DFT results

According to rev-vdW-DF2, HI adsorbed on Mo/Si-terminated tetragonal MoSi2(110) has a nearest-neighbour I_ads–Mo_surf distance of 2.85 Å and an I–H bond length in the adsorbate of 1.66 Å.